Computed values

## ordered Cd₀.₂Mg₀.₈O [I4̄, #82]
DFT-LDA results
remark: doubtful: it includes the strain energy of another functional's geometry
formation enthalpy: -2.60 eV/atom

## Ni₂SiZr [P6₃/mmc, #194]
DFT-LDA results
remark: doubtful: it includes the strain energy of another functional's geometry
formation enthalpy: -0.77 eV/atom

## ordered PdPtNi₂Si₁.₅Ge₀.₅ [Pm, #6]
N12 results
remark: doubtful: it includes the strain energy of another functional's geometry
formation enthalpy: -0.76 eV/atom

## ordered Au₂Sn₀.₅Si₀.₂₅Ge₀.₂₅Sb [C2/m, #12]
r²SCAN-L results
remark: doubtful: it includes the strain energy of another functional's geometry
formation enthalpy: 0.07 eV/atom